Computed values

cubic Pt(100)/cubic YP(100) junction by r2SCAN+rVV10 -> W_sep 3.32 J/m2, shortest nearest-neighbor distance across the interface 2.55 Å, contact potential 1.74 eV